First-principles data

When a (111)-oriented Cu3Au-type HfRh3 surface (9.1 Å film) is calculated with optB86b-vdW, the work function is 4.83 eV.
We ran LDA on BeNi (space group Pm-3m) and found that its mean density of states in a window of roughly ±0.2 eV centred on E_F is 0.475 states/eV per atom and its mean Fermi velocity ⟨v_F⟩ is 4.607 10⁵ m/s.
We ran PBE on NaCuSe (space group Cmme) (under +0.8% of biaxial strain in the (110) plane) and found that its lattice parameter along the a axis is 5.759 Å, its unit-cell parameter b is 5.853 Å and its c-axis lattice parameter is 6.953 Å.
We ran HSE06@PBE on a (010)-oriented Al2GaP2As surface (space group Imm2) (17.6 Å film) and found that its ionization potential (IP) is 5.73 eV.